Computed values

La4Ag3AuSi4 in Imm2
functional: r2SCAN
average distance between Ag and its 3 nearest neighbours: 2.572 angstrom